the surface step Mo(CO)6* + O* → Mo(CO)5* + CO2* on the (111) face of molybdenum was studied in harmonic transition-state theory on optB88-vdW//rev-vdW-DF2 (remark: the same calculation in rev-vdW-DF2 missed its lab check on barriers), where its log10 of the reverse rate coefficient in s⁻¹ per surface site at 300 °C, for unit coverages of the reacting species equals -1.3.